[DFT-r2SCAN] calcium carbide (CaC2) (space group I4/mmm), V_{C}^× defect, 48-atom cell: mean outward relaxation of the nearest neighbours around the defect = -0.364 Å, largest displacement of a host atom = 0.364 Å